Within the Bethe-Salpeter equation (on r2SCAN's bands), MgSO4 [Cmcm] is found to have a BSE binding energy of the lowest singlet exciton of 1.149 eV, an energy of the first bright exciton relative to the lowest singlet exciton of 1116 meV, a splitting between the lowest singlet and the first non-dark singlet of 654 meV and an energy of the lowest singlet exciton relative to the lowest triplet of 473.1 meV.
TiSbI3Cl4 [P63mc] (gap: HSE06) was studied in the Bethe-Salpeter equation (on r2SCAN's bands), where its BSE binding energy of the lowest singlet exciton equals 0.557 eV.